First-principles data

DFT-HSE06 predicts that RuInO$_{4}$ (#109) has a mean altermagnetic splitting in HSE06 of 0.074 eV.